Simulation summary

Compound, Symmetry, Case, Theory, Remark, Result
ZrSi2, Cmcm, "V_Si–Cl complex, lowest in energy of the symmetry-distinct Si sites, Cl coordination: 10 Si + 4 Zr, incl. vacancy formation relative to elemental Si, HCl reacting to give trapped Cl and free H2", RPBE on rescaled r2SCAN geometries, not checked against measurements, solution energy E_sol excluding zero-point energy 2.43 eV; solution energy E_sol with r²SCAN ZPE 2.41 eV
NiSi, Pnma, "Os_Ni defect, rich limits from the elemental reference phases or the onset of spontaneous vacancy formation, neglecting secondary compound phases", RPBE on r2SCAN geometries, not checked against measurements, "solution energy of Os under Ni-rich conditions, relative to bulk Os 0.34 eV; solution energy of Os under Si-rich conditions, relative to bulk Os -0.59 eV"
amorphous In2O3, -, "one H2O molecule, at one cell's lowest site, centred 1 Å from the nearest atom of the undisturbed glass, closest contact H to O 1.32 Å", r2SCAN+rVV10, "not checked against measurements; a learned potential made the glass; bonds of the glass change; for the intact gas, which may also react with the glass", "insertion energy (from the gas phase, negative when bound) -0.10 eV; ZPE term in the dissolution energy 0.09 eV"
IrO2, P4_2/mnm, "V_O–P complex, 3 Ir and 1 O around P, counting O vacancy formation relative to pure O, P supplied by PH3 with loss of H2", RPBE on rescaled r2SCAN geometries, not checked against measurements, solution energy E_sol excluding zero-point energy 2.30 eV; solution energy E_sol with r²SCAN ZPE 2.16 eV
interstitially incorporated Cd in amorphous Si3N4, -, "net charge +1, Fermi energy at midgap, cell average over ground-state sites", r2SCAN meta-GGA, not checked against measurements; a learned potential made the glass; the guest binds to a flaw of the glass in some cells; charge or spin leaves the guest in some cells, formation energy in the Cd-rich limit (bulk Cd reference) 1.87 eV; E_sol (ref. free Cd atom) 0.80 eV
W, Pm-3n, "bound vacancy–bromine pair, most stable inequivalent W site, Br coordinated by 10 W, vacancy formation included, μ_Br from Br2 gas", r2SCAN+rVV10 on rescaled r2SCAN geometries, not checked against measurements, solution energy E_sol excluding zero-point energy 4.95 eV; solution energy E_sol with r²SCAN ZPE 4.97 eV
an extra Ir atom in amorphous Al2SiO5, -, "charge +3, Fermi level at mid-gap, mean over cells' lowest sites", HSE06 on r2SCAN geometries, not checked against measurements; a learned potential made the glass, E_sol (ref. free Ir atom) -0.58 eV
NiSi2, Fm-3m, "O_i defect, lowest-energy site, O coordinated by 2 Si and 1 Ni, relative to gas-phase O2", r2SCAN meta-GGA, not checked against measurements, solution energy E_sol excluding zero-point energy -1.01 eV; ZPE-corrected solution energy -0.96 eV
TiC, Fm-3m, "interstitial N, most stable site, N taken from N2 gas", r2SCAN+rVV10 on rescaled r2SCAN geometries, "not checked against measurements; the lowest interstitial has a host atom off its site, which may take a high barrier to reach; in the undisturbed crystal it would dissolve less, bind to vacancies much more strongly and perhaps move faster", solution energy E_sol excluding zero-point energy 1.02 eV; solution energy E_sol with r²SCAN ZPE 1.04 eV
TiAlN2, I4_1/amd, "V_Al–C complex, C (1 N neighbours), off-lattice host N, energy incl. vacancy formation, C delivered from CH4 with H2 released, μ_Al = pure Al", r2SCAN+rVV10 on rescaled r2SCAN geometries, not checked against measurements; a site further from the vacancy may bind it more, solution energy E_sol excluding zero-point energy 7.10 eV; solution energy E_sol with r²SCAN ZPE 6.57 eV
TiSi2, Cmcm, Ir_i defect, PBEsol on r2SCAN geometries, not checked against measurements, Ir defect formation energy (reference: elemental bulk Ir) 1.00 eV
an extra Rh atom in amorphous SiO2 of low density, -, "charge 0, mean over cells' lowest sites", r2SCAN+rVV10 on r2SCAN geometries, not checked against measurements; the glass is a bond-switching model, formation energy in the Rh-rich limit (bulk Rh reference) 3.89 eV; E_sol (ref. free Rh atom) -1.90 eV
Ru2Al3, I4/mmm, "Cu_Al defect, most favorable crystallographically distinct site", PBEsol on r2SCAN geometries, not checked against measurements, solution energy of Cu relative to bulk Cu and bulk Al 1.66 eV
RhSi, Pnma, "Y on Rh's site, rich limits set by the pure elements or spontaneous vacancies, ignoring other compounds", r2SCAN meta-GGA, not checked against measurements; may not be converged with the cell's size, "solution energy of Y under Rh-rich conditions, relative to bulk Y 2.77 eV; solution energy of Y under Si-rich conditions, relative to bulk Y 1.08 eV"
WC, P-6m2, Bi_C defect, RPBE on r2SCAN geometries, not checked against measurements, "defect formation energy of dissolved Bi, carbon chemical potential from diamond, Bi from its bulk 11.49 eV"
MoP, P-6m2, Cd_i defect, PBEsol on r2SCAN geometries, not checked against measurements; it pushes an atom of P off its site, Cd defect formation energy (reference: elemental bulk Cd) 7.86 eV